Computed values

tetragonal zirconium cobalt nickel germanide Zr2CoNiGe2 (space group P-4m2); r²SCAN (remark: doubtful: it includes the strain energy of another functional's geometry); E_mix (ref. ZrCoGe and ZrNiGe, both P4/nmm): -16.60 meV atom⁻¹